DFT results

Task: estimate the harmonic transition-state theory on r²SCAN+rVV10//rev-vdW-DF2 result for ring-opening reaction of cyclo[CCCHCHCHCH]* to adsorbed CCHCHCHCHC over Ru(10-15) (remark: the same calculation in rev-vdW-DF2 missed its lab check on barriers).
Answer: log10 of the forward rate constant in s⁻¹ (200 °C) 8.3, log10 of the forward rate constant in s⁻¹ (300 °C) 9.2, log10 of the forward rate constant in s⁻¹ (400 °C) 9.9 and log10 of the backward rate constant in s⁻¹ (300 °C) 1.8

Task: estimate the harmonic transition-state theory on r²SCAN+rVV10//rev-vdW-DF2 result for loss of one Cl atom from adsorbed SiCl<sub>3</sub>F to the surface, forming SiCl<sub>2</sub>F* and Cl*, on Si-terminated TiSi<sub>2</sub> (C54) (111) (remark: the same calculation in rev-vdW-DF2 missed its lab check on barriers).
Answer: log10 of the forward rate constant in s⁻¹ (200 °C) 3.6, log10 of the forward rate constant in s⁻¹ (300 °C) 5.1, log10 of the forward rate constant in s⁻¹ (400 °C) 6.2, log10 of the backward rate constant in s⁻¹ (300 °C, per site at unit coverages) 0.6 and log10 of the reaction probability per collision from the gas (300 °C) -8.1

Task: estimate the harmonic transition-state theory on RPBE//rev-vdW-DF2 result for the bond scission of adsorbed AlHF that gives AlH* and F* on rhodium (111) (remark: a bond is so stretched that an adsorbate may be little more than its pieces).
Answer: log10 of the forward rate constant in s⁻¹ (200 °C) -13.3, log10 of the forward rate constant in s⁻¹ (300 °C) -8.7 and log10 of the forward rate constant in s⁻¹ (400 °C) -5.5

Task: estimate the harmonic transition-state theory on rev-vdW-DF2 result for CH<sub>3</sub>I* ⟶ CH<sub>3</sub>* + I* at the Si-terminated (011) facet of PtSi (lattice constants b < a < c) (remark: this method missed its lab check on barriers).
Answer: log10 of the forward rate constant in s⁻¹ (200 °C) 7.9, log10 of the forward rate constant in s⁻¹ (300 °C) 8.6, log10 of the forward rate constant in s⁻¹ (400 °C) 9.1, log10 of the backward rate constant in s⁻¹ (300 °C, per site at unit coverages) -10.6 and log10 of the reaction probability per collision from the gas (300 °C) -1.9

Task: estimate the harmonic transition-state theory on optB88-vdW//rev-vdW-DF2 result for the fragmentation of adsorbed SiH<sub>2</sub>CH<sub>3</sub> into CH<sub>3</sub> and SiH<sub>2</sub> adspecies on Si-terminated TaSi<sub>2</sub>(10-12) (remark: the same calculation in rev-vdW-DF2 missed its lab check on barriers).
Answer: log10 of the forward rate constant in s⁻¹ (200 °C) 2.9, log10 of the forward rate constant in s⁻¹ (300 °C) 4.7, log10 of the forward rate constant in s⁻¹ (400 °C) 6.0 and log10 of the backward rate constant in s⁻¹ (300 °C, per site at unit coverages) 4.8

Task: estimate the harmonic transition-state theory on optB88-vdW//rev-vdW-DF2 result for c-[CCH(O)CHCHCHCH]* + O* → c-[CCH(O)CCHCHCH]* + OH* on Mo(111) (remark: the same calculation in rev-vdW-DF2 missed its lab check on barriers).
Answer: log10 of the forward rate constant in s⁻¹ (200 °C, per site at unit coverages) -2.0, log10 of the forward rate constant in s⁻¹ (300 °C, per site at unit coverages) 0.8, log10 of the forward rate constant in s⁻¹ (400 °C, per site at unit coverages) 2.7 and log10 of the backward rate constant in s⁻¹ (300 °C, per site at unit coverages) 4.2

Q: What does harmonic transition-state theory on RPBE//rev-vdW-DF2 give for *Ir(CH<sub>2</sub>CHCH<sub>2</sub>)(CO)<sub>3</sub> + *O → *Ir(CH<sub>2</sub>CCH<sub>2</sub>)(CO)<sub>3</sub> + *OH on Ir(111) (remark: a bond is so stretched that an adsorbate may be little more than its pieces; a ligand is bound by another atom than usual; the barrier may be far too high, as the path may not begin at the reactant's lowest pose)?
A: The log10 of the forward rate constant in s⁻¹ (200 °C, per site at unit coverages) is -3.3, the log10 of the forward rate constant in s⁻¹ (300 °C, per site at unit coverages) is -0.4 and the log10 of the forward rate constant in s⁻¹ (400 °C, per site at unit coverages) is 1.7.

Q: What does harmonic transition-state theory on optB88-vdW//rev-vdW-DF2 give for the reaction Ir(acac)(CO)2* → Ir(CH3C(O)CHC(CH2)O)(CO)2* + H* on Si-terminated IrSi(011) (axes b < a < c) (acac: acetylacetonate) (remark: the same calculation in rev-vdW-DF2 missed its lab check on barriers)?
A: The log10 of the forward rate constant in s⁻¹ (200 °C) is 8.5, the log10 of the forward rate constant in s⁻¹ (300 °C) is 9.0, the log10 of the forward rate constant in s⁻¹ (400 °C) is 9.5 and the log10 of the reaction probability per collision from the gas (300 °C) is 0.0.

Task: estimate the harmonic transition-state theory on r²SCAN+rVV10//rev-vdW-DF2 result for the surface reaction Al(CH<sub>3</sub>)<sub>2</sub>* + TiCl<sub>4</sub>* → Al(CH<sub>3</sub>)<sub>2</sub>Cl* + TiCl<sub>3</sub>* on the Al-terminated γ-TiAl(110) surface (remark: the same calculation in rev-vdW-DF2 missed its lab check on barriers; the energy of spin polarization is rev-vdW-DF2's; only an estimate, as no saddle converged; the slab's lower magnetic state isn't used).
Answer: log10 of the forward rate constant in s⁻¹ (200 °C, per site at unit coverages) 8.2, log10 of the forward rate constant in s⁻¹ (300 °C, per site at unit coverages) 8.9, log10 of the forward rate constant in s⁻¹ (400 °C, per site at unit coverages) 9.4 and log10 of the backward rate constant in s⁻¹ (300 °C, per site at unit coverages) 9.7

Q: What does harmonic transition-state theory on optB88-vdW//rev-vdW-DF2 give for B–O bond cleavage in adsorbed BO, leaving B* and O*, on NiAl(110) with mixed Al/Ni termination (remark: the same calculation in rev-vdW-DF2 missed its lab check on barriers; the barrier may be too low, as DFT didn't follow the whole path)?
A: The log10 of the forward rate constant in s⁻¹ (200 °C) is -2.4, the log10 of the forward rate constant in s⁻¹ (300 °C) is 0.2, the log10 of the forward rate constant in s⁻¹ (400 °C) is 2.0 and the log10 of the backward rate constant in s⁻¹ (300 °C, per site at unit coverages) is 6.4.

Task: estimate the harmonic transition-state theory on optB88-vdW//rev-vdW-DF2 result for the dissociation of Mo(HBr)NBr* into MoNBr* and HBr* on Mo/N-terminated β-Mo<sub>2</sub>N(001) (remark: the same calculation in rev-vdW-DF2 missed its lab check on barriers).
Answer: log10 of the forward rate constant in s⁻¹ (200 °C) 10.4, log10 of the forward rate constant in s⁻¹ (300 °C) 10.7, log10 of the forward rate constant in s⁻¹ (400 °C) 11.0 and log10 of the backward rate constant in s⁻¹ (300 °C, per site at unit coverages) 8.8

Q: What does harmonic transition-state theory on optB88-vdW//rev-vdW-DF2 give for dissociation of adsorbed SiF<sub>2</sub>I into SiFI* and F* on Si-terminated t-MoSi<sub>2</sub>(112) (tetragonal) (remark: the same calculation in rev-vdW-DF2 missed its lab check on barriers; only an estimate, as no saddle converged)?
A: The log10 of the forward rate constant in s⁻¹ (200 °C) is 8.2, the log10 of the forward rate constant in s⁻¹ (300 °C) is 9.0, the log10 of the forward rate constant in s⁻¹ (400 °C) is 9.5 and the log10 of the backward rate constant in s⁻¹ (300 °C, per site at unit coverages) is 8.0.

Task: estimate the harmonic transition-state theory on RPBE//rev-vdW-DF2 result for the reaction CHCHCHCHCH* → CHCHCCHCH* + H* on Al-terminated θ-CuAl2(001).
Answer: log10 of the forward rate constant in s⁻¹ (200 °C) 4.1, log10 of the forward rate constant in s⁻¹ (300 °C) 5.8, log10 of the forward rate constant in s⁻¹ (400 °C) 6.9 and log10 of the backward rate constant in s⁻¹ (300 °C, per site at unit coverages) 4.4